Computed values

Task: estimate the ωB97X-D3(BJ) result for gaseous Si(SiH3)F3⁺ (doublet, cation of: trifluoro(silyl)silane).
Answer: Hirshfeld charge on the central silicon 0.75 e, net charge on the silyl ligand from Hirshfeld analysis 0.56 e, Hirshfeld charge on each F atom -0.10 e, Hirshfeld spin population on the central Si atom 0.35, Hirshfeld ρ_spin(SiH₃) 0.48 and Hirshfeld atomic spin population of each F 0.06